According to r2SCAN+rVV10, Cd9O2S7 in P-4m2, No. 115 has a ΔHf of -0.9 eV atom⁻¹.
According to r2SCAN+rVV10, R-3m MoB2(10-14) on P63mc ZnS(10-10) has a shortest distance across the interface of 1.92 Å and an interface dipole barrier of -0.113 eV.
According to r²SCAN, the (010) surface of Ta2N3F in Amm2 has a VBM depth below vacuum of 7.7 eV.
At the r2SCAN+rVV10 with HSE06 band edges level, the LaOS (201)/Ba2CaWO6 (001) interface shows a valence-band offset (LaOS minus Ba2CaWO6) of 2.52 eV and a conduction-band offset (LaOS minus Ba2CaWO6) of 0.786 eV.
At the r2SCAN+rVV10 level, P63mc BeO(10-10) on I4/mmm Rb2CaH4(001) shows an interfacial work of separation of 0.690 J/m², a shortest distance across the interface of 1.75 Å and an interface dipole barrier of 2.71 eV.
At the r2SCAN+rVV10 with HSE06 band edges level, the CaF2 (110)/NaMgF3 (001) interface shows a valence-band offset (CaF2 minus NaMgF3) of 1.25 eV and a conduction-band offset (CaF2 minus NaMgF3) of 1.14 eV.
According to r²SCAN, YSc2B6 in P6/mmm has a density of 4.20 g cm⁻³, an energy above the convex hull of competing phases of 13 meV/atom, a crystal binding energy relative to isolated atoms of 6.28 eV atom⁻¹ and a DOS at EF of 0.28 per eV per atom.
At the r2SCAN+rVV10 level, GaSe (0001) [P6_3/mmc]/BiOBr (001) shows an interfacial work of separation of 0.195 J/m², a shortest distance across the interface of 3.63 Å and an interface dipole barrier of -0.0838 eV.
According to r2SCAN+rVV10, BeO (0001)B/Mg2PN3 (100), lattice match 2 has an interfacial work of separation of 2.01 J/m², a shortest distance across the interface of 1.57 Å and an interface dipole barrier of 0.407 eV.
According to r2SCAN+rVV10 with HSE06 band edges, BeAl2O4 (100) with a Ni (001) overlayer has an n-SBH of 4.79 eV.
According to r2SCAN+rVV10 with HSE06 band edges, 1L α-In2Se3 (octahedral In down) on a RuAl (110) electrode (remark: the sheet didn't stay whole; this method failed a lab check: a barrier's change between two contacts, against spectra) has an n-SBH of -0.272 eV and a p-SBH of 1.81 eV.
At the r2SCAN+rVV10 with HSE06 band edges level, the YF3 (111)/SnO2 (100) interface shows a valence-band offset (YF3 minus SnO2) of -1.78 eV and a conduction-band offset (YF3 minus SnO2) of 5.68 eV.